Calculated properties

r2SCAN molecular dynamics gives the recoil ejection of InF from the surface of a-InGaZnO4, initially bare, after adding HF at 7.7 nm⁻² (InF kicked collectively along the outward normal, 3 In–O + 2 In–F bonds to the surface, In depth 1.80 Å below the top atom, cell area 1.16 nm², 0 K) (remark: not checked against measurements; a learned potential made the glass) an outward kinetic energy left to the InF2(OH) once it has escaped (estimated after a recoil of 9.772 eV) of 1.40 eV and an outward kinetic energy left to the InF2(OH) once it has escaped (estimated after a recoil of 13.43 eV) of 4.14 eV.